Ba₂PoTe (space group P4/mmm); optPBE-vdW; V/N 45.6 A^3/atom
BaCdSe₂ (space group P6₃/mmc); HSE12+SOC; V/N 28.7 A^3/atom
ZrTe2 (space group R-3m), at 3 GPa; SCAN+rVV10; V/N 29.2 A^3/atom
Ge₉C (space group R3m), uniaxial [0001] strain of -0.8%; GFN1-xTB (tight binding); V/N 22.0 A^3/atom
TiVNi₆ (space group Cmmm); r²SCAN; V/N 11.1 A^3/atom
Cs3KH4 (space group Cmmm); HSE06; V/N 30.4 A^3/atom
Ba₂IrZnO₆ (space group Fm3̄m), +2% isotropic strain within the (001) plane; PET-OMat-S (machine-learned potential) (remark: not the ground state); V/N 14.0 A^3/atom
TaPd (space group P4/nmm), +3% biaxial strain in the (001) plane; PBEsol; V/N 16.6 A^3/atom
MgLaPtAu (space group R3m); N12; V/N 22.0 A^3/atom
SnPbGe₂Te₆ (space group P312); optB86b-vdW; V/N 32.3 A^3/atom
KSbS2 (space group P-3m1); HISS; V/N 26.0 A^3/atom
TaRhCu₂ (space group I4/mmm); r²SCAN; V/N 13.6 A^3/atom